Simulation summary

Si–O bond-breaking step in the wet etching of SiO2 (modeled by the Si(OSiH3)(OH)2-OH cluster) by aqueous HO2⁻ with retention of the etchant's O–O bond, with 3 extra explicit water molecules and 1 M etchant, via an associative route / r2SCAN-D4/SMD//B3LYP-D4 (remark: this method missed its lab check) / Gibbs energy change ΔG for forming the prereaction complex from the separated reactants at 25 °C -22.0 kJ mol⁻¹ / ΔG‡(TS1) vs. separated reactants (Si–O formation, 25 °C) 13.4 kJ mol⁻¹ / Gibbs free energy of the intermediate (adduct) relative to the separated reactants at 25 °C 2.6 kJ mol⁻¹ / ΔG_TS2 (Si-O breaking + H transfer, T = 25 °C, relative to the free reactants) 45.2 kJ mol⁻¹ / relative Gibbs energy of the post-reaction complex (25 °C, separated reactants as zero) -2.3 kJ mol⁻¹
the aqueous cleavage of the Ti-N bond of Ti(NH2)3-NHTi(NH2)3 (a cluster model of a nitrogen-rich nitride of Ti) by water, 3 further explicit waters, in pure water, hydrolysis / LC-ωPBE-D3(BJ)/SMD//B3LYP-D4 (remark: this method missed its lab check; includes the metal's uptake of water; the metal may hold too few waters; forms with a further bridge, which can be much lower, were left out) / Gibbs energy change ΔG for forming the prereaction complex from the separated reactants at 25 °C -421.3 kJ mol⁻¹ / transition-state Gibbs energy with respect to the separated reactants (Ti–N scission, 25 °C) -390.2 kJ mol⁻¹